## Cs2Au2TiS4 (space group C222)
TASK results
hole effective mass mh* harmonically averaged over directions: 0.656 m_e

## orthorhombic CsHg2 (space group Imma, #74)
r2SCAN meta-GGA results
remark: without LO-TO splitting
highest Γ-point phonon frequency: 66 cm^-1

## cubic Ga4Mn (space group Im-3m, #229), +2% biaxial strain in the (111) plane
rMS-RPBEl results
net magnetization: 0.00 Bohr magnetons per atom

## tetragonal Al5IrLa (space group P4/mmm, #123)
SCAN+rVV10 results
electronic density of states near the Fermi level (within about 0.2 eV): 0.252 states/eV per atom